Simulation summary

compound; system; functional; remark; energy change on moving the solute from the ninth to the third atomic layer (negative if favourable) [eV]; energy change on moving the solute from the ninth to the fifth atomic layer (negative if favourable) [eV]; E_seg from atomic layer 9 to atomic layer 7 (negative if favourable) [eV]
clean GaAs(001)-c(4×4)β, strained by +3.0% in its plane; neutral Si atom on Ga's site, 1.35 nm² cell; HSE06-D3(BJ)//r2SCAN+rVV10; r2SCAN+rVV10 missed its lab check; -0.78; -0.23; -0.10